crystal; measured; method; electron effective mass [mₑ]
ZnTe; electron mass = 0.12 m_e (weighted average over directions); r2SCAN+rVV10; 0.12